Crystal, Symmetry, Case, Functional, Result
SnPbO2, -, "atomically thin sheet, +1% in-plane biaxial strain", PBE, "energy relative to the unstrained cell 1.052 meV/atom; mean in-plane stress, positive in tension 0.583 N/m"
tetragonal ordered Cd0.5Zn0.5O, P-4m2, under biaxial strain of +1% in the (100) plane, PBEsol, "energy relative to the unstrained cell 1.453 meV/atom; mean in-plane stress, positive in tension 1.589 GPa"
rhombohedral AlGa4P2As3, R3m, under biaxial strain of -2.25% in the (0001) plane, GFN1-xTB (tight binding), "energy relative to the unstrained cell 10.28 meV/atom; mean in-plane stress, positive in tension -3.340 GPa"
monoclinic Si4CGe3, Pm, uniaxial [001] strain of +3.6%, PBE, "energy relative to the unstrained cell 14.81 meV/atom; uniaxial stress, positive in tension 6.904 GPa"
monoclinic AlGaO3, P21, +1.5% axial strain along [100] at fixed cross-section, PBE, "energy relative to the unstrained cell 1.013 meV/atom; uniaxial stress, positive in tension 1.492 GPa"
monoclinic ordered Mg0.5Zn0.5O, Cm, under biaxial strain of +2% in the (010) plane, rigid-ion Morse (force field), "energy relative to the unstrained cell 4.423 meV/atom; mean in-plane stress, positive in tension 3.115 GPa"
4H-silicon carbide, P63mc, uniaxial [0001] strain of -2.4%, revPBE, "energy relative to the unstrained cell 10.34 meV/atom; uniaxial stress, positive in tension -12.95 GPa"
tetragonal Sr5Si3, I4/mcm, under biaxial strain of +1% in the (001) plane, PBE, "energy relative to the unstrained cell 1.460 meV/atom; mean in-plane stress, positive in tension 0.612 GPa"